First-principles data

- Ca4Se3 in R-3m: r2SCAN meta-GGA root-mean-square Fermi velocity 2.93 10⁵ m/s, plasma frequency along a 1.20 eV, plasma frequency along b 1.20 eV, plasma frequency along c 0.57 eV
- Zr3Mn4Si4 in Immm: r2SCAN meta-GGA shear modulus 98 GPa, Young's modulus 234 GPa
- GaZn3Li in Cmcm: r2SCAN meta-GGA shear modulus 40 GPa, Young's modulus 100 GPa
- CrMgB4 in Pbam: r2SCAN meta-GGA theoretical least direct gap 0.23 eV
- Zr7O11N2 in P1: r2SCAN meta-GGA electronic permittivity 5.54, lowest optical vibration 82 cm⁻¹, highest vibration at Γ, with the longitudinal shift 784 cm⁻¹, largest principal refractive index 2.37, largest principal Born charge of Zr 6.99 e
- V6Fe4Mn3O24 in P-1: r2SCAN+U+rVV10 volume 13 Å³/atom
- AlSb3O6 in Cmc21: r2SCANh, of the electrons alone, at long wavelengths birefringence 0.237, refractive index 2.045
- Al9CrO18B2 in P1: r2SCAN+U shear modulus 84 GPa, Young's modulus 216 GPa